Calculated properties

Cu2Au5In in I4/mmm by r²SCAN => 450 nm reflectance 55 %, 550 nm reflectance 56 %, 633 nm reflectance 77 %, 650 nm reflectance 79 %
ScZrSb (scandium zirconium antimonide) in No. 139 by r²SCAN => 450 nm reflectance 40 %, 550 nm reflectance 41 %, 633 nm reflectance 49 %, 650 nm reflectance 50 %
Fe2Zn3 in I4/mmm by r²SCAN => 450 nm reflectance 50 %, 550 nm reflectance 53 %, 633 nm reflectance 60 %, 650 nm reflectance 60 %
V-Ru-Ir compound VRuIr in No. 63 by r²SCAN => 450 nm reflectance 66 %, 550 nm reflectance 64 %, 633 nm reflectance 62 %, 650 nm reflectance 62 %
La-Ag-Au-Ga compound LaAgAu4Ga2 in No. 166 by r²SCAN => 450 nm reflectance 60 %, 550 nm reflectance 63 %, 633 nm reflectance 68 %, 650 nm reflectance 69 %
Sr-Ni-Cu-Al compound SrNiCuAl5 in No. 44 by r²SCAN => 450 nm reflectance 58 %, 550 nm reflectance 59 %, 633 nm reflectance 54 %, 650 nm reflectance 54 %
V-Ni-Cu compound V2Ni6Cu in No. 136 by r²SCAN => 450 nm reflectance 69 %, 550 nm reflectance 68 %, 633 nm reflectance 63 %, 650 nm reflectance 63 %
PdAu6 in R-3m by r²SCAN => 450 nm reflectance 54 %, 550 nm reflectance 64 %, 633 nm reflectance 69 %, 650 nm reflectance 70 %
Ni-Ru-Ga compound Ni4RuGa5 in No. 123 by r²SCAN => 450 nm reflectance 38 %, 550 nm reflectance 47 %, 633 nm reflectance 49 %, 650 nm reflectance 49 %
LaCuSb2 (lanthanum copper antimonide) in No. 129 by r²SCAN+rVV10 => 450 nm reflectance 48 %, 550 nm reflectance 48 %, 633 nm reflectance 45 %, 650 nm reflectance 45 %
Ti2Ta4W in P-1 by r²SCAN => 450 nm reflectance 48 %, 550 nm reflectance 48 %, 633 nm reflectance 54 %, 650 nm reflectance 56 %
Zr2TiIr2In3 in Amm2 by r²SCAN => 450 nm reflectance 53 %, 550 nm reflectance 56 %, 633 nm reflectance 61 %, 650 nm reflectance 60 %
Bi8Se3 (bismuth selenide) in No. 166 by r²SCAN+rVV10 => 450 nm reflectance 66 %, 550 nm reflectance 61 %, 633 nm reflectance 58 %, 650 nm reflectance 57 %
Zr-Ti-In compound ZrTi2In4 in No. 139 by r²SCAN => 450 nm reflectance 40 %, 550 nm reflectance 48 %, 633 nm reflectance 49 %, 650 nm reflectance 48 %
La-Ru-Ir-Au compound La6Ru2IrAu in No. 146 by r²SCAN => 450 nm reflectance 51 %, 550 nm reflectance 52 %, 633 nm reflectance 52 %, 650 nm reflectance 52 %
Ca-Ag-In compound CaAg4In8 in No. 139 by r²SCAN => 450 nm reflectance 78 %, 550 nm reflectance 75 %, 633 nm reflectance 78 %, 650 nm reflectance 78 %
ScNi4As2 (scandium nickel arsenide) in No. 136 by r²SCAN => 450 nm reflectance 45 %, 550 nm reflectance 45 %, 633 nm reflectance 49 %, 650 nm reflectance 51 %
W-Mo compound WMo2 in No. 12 by r²SCAN => 450 nm reflectance 59 %, 550 nm reflectance 57 %, 633 nm reflectance 58 %, 650 nm reflectance 58 %
Pd-Au-In compound Pd5Au5In2 in No. 12 by r²SCAN => 450 nm reflectance 50 %, 550 nm reflectance 59 %, 633 nm reflectance 63 %, 650 nm reflectance 64 %
LaAg2Si2 (lanthanum silver silicide) in No. 129 by r²SCAN => 450 nm reflectance 51 %, 550 nm reflectance 52 %, 633 nm reflectance 52 %, 650 nm reflectance 51 %
CaPd6As4 (calcium palladium arsenide) in No. 187 by r²SCAN => 450 nm reflectance 38 %, 550 nm reflectance 46 %, 633 nm reflectance 55 %, 650 nm reflectance 56 %
Ca2Cu3Si2 (calcium copper silicide) in No. 12 by r²SCAN => 450 nm reflectance 43 %, 550 nm reflectance 49 %, 633 nm reflectance 53 %, 650 nm reflectance 54 %
Pd4AgS (palladium silver sulfide) in No. 15 by r²SCAN => 450 nm reflectance 51 %, 550 nm reflectance 52 %, 633 nm reflectance 53 %, 650 nm reflectance 53 %
La-Pd-Al compound La2PdAl in No. 160 by r²SCAN => 450 nm reflectance 58 %, 550 nm reflectance 56 %, 633 nm reflectance 61 %, 650 nm reflectance 61 %